Computed values

Crystal, Symmetry, Case, Method, γ_surf [J/m^2]
HgTiN₂, P6₃/mmc, (21-30) slab, DFT-r2SCAN, 0.8